Ti3ON (11-23) surface (space group R3c, #161) by the study of adsorption in HSE06 (starting from r2SCAN's structures) (remark: on one of two sides that nearly tie) => adsorption energy E_ads of H at the HSE06 level -1.12 eV
ZnAl2Te4 (space group I-4), (110) surface by the study of adsorption in HSE06 (starting from r2SCAN+rVV10's structures) (remark: at this coverage) => adsorption energy E_ads of H at the HSE06 level 0.66 eV
CuFe2V3O12 (01-1) surface (space group P-1, #2), slab: large by the study of adsorption in HSE06 (starting from r2SCAN's structures) => adsorption energy E_ads of H at the HSE06 level -2.67 eV
BaCu3S3 (021) surface (space group Cmcm, #63), slab: large by the study of adsorption in HSE06 (starting from r2SCAN's structures) => adsorption energy E_ads of H at the HSE06 level -0.74 eV
ordered Hf0.25Zr0.75N (01-18) surface (space group R-3m, #166) by the study of adsorption in HSE06 (starting from r2SCAN's structures) => adsorption energy E_ads of H at the HSE06 level -0.50 eV, adsorption energy E_ads of Cl at the HSE06 level -2.52 eV, HSE06 adsorption energy of H relative to that of Cl 2.02 eV
AlSiCN (110) surface (space group Pmn2_1, #31), slab: large by the study of adsorption in HSE06 (starting from r2SCAN's structures) => adsorption energy E_ads of H at the HSE06 level -1.04 eV
Nb5B6 (010) surface (space group Cmmm, #65) by the study of adsorption in HSE06 (starting from r2SCAN's structures) (remark: on one of two sides that nearly tie) => adsorption energy E_ads of H at the HSE06 level -1.28 eV
Zr2Ti2C3 (space group C2/m), (101) surface by the study of adsorption in HSE06 (starting from r2SCAN's structures) => adsorption energy E_ads of H at the HSE06 level -0.99 eV, adsorption energy E_ads of N at the HSE06 level -2.46 eV, HSE06 adsorption energy of H relative to that of N 1.469 eV